Simulation summary

WMoRuNi (space group Pmm2) by AM05 → density of states within about 0.2 eV of the Fermi level 0.941 states/eV per atom, mean Fermi velocity 3.480 10⁵ m/s